Computed values

When NiPd2PtGe4 (Pm, no. 6) (+0.5% biaxial strain in the (001) plane) is calculated with PBE, the longest Pd–X distance (X = first-shell neighbor) is 2.990 Å and the perpendicular strain ε⊥ along the (001) normal is -0.567 %.

We ran rev-vdW-DF2 on PdBrCl (Cc, no. 9) (+2% uniaxial strain along [100]) and found that its longest Pd–X distance (X = first-shell neighbor) is 2.443 Å and its mean lateral strain ε_lat is -0.385 %.

When PdS2 (Pbca, no. 61) (-1% biaxial strain in the (001) plane) is calculated with PBE+D3(BJ), the longest Pd–X distance (X = first-shell neighbor) is 2.333 Å and the perpendicular strain ε⊥ along the (001) normal is 1.994 %.

We ran PBEsol on Ni3Pd3FeMn (Pmmm, no. 47) (at 3 GPa) and found that its longest Pd–X distance (X = first-shell neighbor) is 2.681 Å and its (V − V0)/V0 is -1.448 %.

When CoPtPdZn (Pmm2) (-1% biaxial strain in the (100) plane) is calculated with PBE, the longest Pd–X distance (X = first-shell neighbor) is 2.811 Å and the perpendicular strain ε⊥ along the (100) normal is 0.857 %.

When MnP-type PdSi (Pnma, no. 62) (-0.75% biaxial strain in the (001) plane) is calculated with PBE, the longest Pd–X distance (X = first-shell neighbor) is 2.930 Å and the perpendicular strain ε⊥ along the (001) normal is 0.756 %.

When PdPBr (P2_12_12_1, no. 19) (-1.5% biaxial strain in the (100) plane) is calculated with PBE, the longest Pd–X distance (X = first-shell neighbor) is 2.633 Å and the perpendicular strain ε⊥ along the (100) normal is 0.940 %.

We ran PBE on CaHfPd4P4 (C2/m) (+2% uniaxial strain along [010]) and found that its longest Pd–X distance (X = first-shell neighbor) is 3.046 Å and its mean lateral strain ε_lat is -0.891 %.

We ran PBEsol on Ni2PdPt3Fe2 (Pmm2, no. 25) and found that its longest Pd–X distance (X = first-shell neighbor) is 2.748 Å.

When HfTaPd2Si4 (Pm) (-1% biaxial strain in the (100) plane) is calculated with r²SCAN, the longest Pd–X distance (X = first-shell neighbor) is 2.807 Å and the perpendicular strain ε⊥ along the (100) normal is 0.821 %.

When NiPdSi2 (P2_1, no. 4) (+1% biaxial strain in the (010) plane) is calculated with PBE, the longest Pd–X distance (X = first-shell neighbor) is 3.039 Å and the perpendicular strain ε⊥ along the (010) normal is -1.654 %.

We ran PBEsol on Ni2Pd2SiGe3 (Pm, no. 6) (+2% biaxial strain in the (001) plane) and found that its longest Pd–X distance (X = first-shell neighbor) is 3.017 Å and its perpendicular strain ε⊥ along the (001) normal is -2.415 %.

We ran PBEsol on Pt3Pd3GeSi2 (Amm2) (+2.4% biaxial strain in the (001) plane) and found that its longest Pd–X distance (X = first-shell neighbor) is 2.852 Å and its perpendicular strain ε⊥ along the (001) normal is -3.483 %.

We ran PBE on PdTeSe (C2/m) (+0.75% uniaxial strain along [010]) and found that its longest Pd–X distance (X = first-shell neighbor) is 2.707 Å and its mean lateral strain ε_lat is -0.266 %.

When PdCo3 (Imm2, no. 44) (-1% uniaxial strain along [100]) is calculated with PBEsol, the longest Pd–X distance (X = first-shell neighbor) is 2.567 Å and the mean lateral strain ε_lat is 0.289 %.

When PdPtSi2 (Pmn2_1, no. 31) (-3% biaxial strain in the (001) plane) is calculated with LDA, the longest Pd–X distance (X = first-shell neighbor) is 2.894 Å and the perpendicular strain ε⊥ along the (001) normal is 3.230 %.

We ran PBEsol on Pd2InAl3 (Fmm2) (-2% biaxial strain in the (100) plane) and found that its longest Pd–X distance (X = first-shell neighbor) is 2.765 Å and its perpendicular strain ε⊥ along the (100) normal is 2.592 %.

We ran PBEsol on NiPdPtFe (Pmmm, no. 47) (-2.4% biaxial strain in the (100) plane) and found that its longest Pd–X distance (X = first-shell neighbor) is 2.632 Å and its perpendicular strain ε⊥ along the (100) normal is 3.045 %.

When NiPdGeSi (P2_1/m, no. 11) (+4.5% biaxial strain in the (001) plane) is calculated with PBE, the longest Pd–X distance (X = first-shell neighbor) is 2.983 Å and the perpendicular strain ε⊥ along the (001) normal is -5.311 %.

We ran LDA on Zn2PdRu (Pmm2, no. 25) and found that its longest Pd–X distance (X = first-shell neighbor) is 2.774 Å.

We ran PBEsol on PdPt3Si4 (Pmc2_1, no. 26) (-0.5% uniaxial strain along [100]) and found that its longest Pd–X distance (X = first-shell neighbor) is 2.897 Å and its mean lateral strain ε_lat is 0.180 %.

We ran r²SCAN on Pd3TaTi2Ge3 (Amm2, no. 38) (+1.5% biaxial strain in the (100) plane) and found that its longest Pd–X distance (X = first-shell neighbor) is 3.075 Å and its perpendicular strain ε⊥ along the (100) normal is -1.700 %.

We ran PBE on BaPd2SbBi (Pmm2) (-2.4% biaxial strain in the (001) plane) and found that its longest Pd–X distance (X = first-shell neighbor) is 2.817 Å and its perpendicular strain ε⊥ along the (001) normal is 2.816 %.

When Ni2Pd (Immm, no. 71) (+0.75% uniaxial strain along [001]) is calculated with PBE, the longest Pd–X distance (X = first-shell neighbor) is 2.652 Å.

We ran PBE on In4AuNi6Pd (Pmm2, no. 25) (+1.6% biaxial strain in the (001) plane) and found that its longest Pd–X distance (X = first-shell neighbor) is 2.638 Å and its perpendicular strain ε⊥ along the (001) normal is -1.406 %.

When Pt2IrPd3Ge3 (Pm, no. 6) (-1.5% biaxial strain in the (010) plane) is calculated with r²SCAN, the longest Pd–X distance (X = first-shell neighbor) is 3.156 Å and the perpendicular strain ε⊥ along the (010) normal is 2.163 %.

When PdCrOSe (Pm, no. 6) (-0.8% uniaxial strain along [001]) is calculated with LDA, the longest Pd–X distance (X = first-shell neighbor) is 2.030 Å and the mean lateral strain ε_lat is 0.429 %.

When Ni3Pd (C2/m, no. 12) (+1.6% uniaxial strain along [001]) is calculated with PBE, the longest Pd–X distance (X = first-shell neighbor) is 2.730 Å and the mean lateral strain ε_lat is -0.586 %.

We ran PBE on PdFe7 (Cmmm, no. 65) and found that its longest Pd–X distance (X = first-shell neighbor) is 3.027 Å.

When Pd2SiGe (P2_1, no. 4) (-1% uniaxial strain along [010]) is calculated with PBE, the longest Pd–X distance (X = first-shell neighbor) is 3.181 Å and the mean lateral strain ε_lat is 0.556 %.

When Au3Pd (C2/m, no. 12) (+2.4% biaxial strain in the (100) plane) is calculated with PBE, the longest Pd–X distance (X = first-shell neighbor) is 3.037 Å and the perpendicular strain ε⊥ along the (100) normal is -2.696 %.

When SnPdAg2 (Pm, no. 6) (-2% biaxial strain in the (001) plane) is calculated with PBE, the longest Pd–X distance (X = first-shell neighbor) is 3.146 Å and the perpendicular strain ε⊥ along the (001) normal is 2.799 %.